Simulation summary

PBEsol predicts that cubic Mg4SO3 in Pm-3m, #221 (remark: doubtful: the cell and its end members may not have kept one structure) has a ΔH_mix relative to MgO (Fm-3m) and MgS (Fm-3m) of 337.6 meV per atom.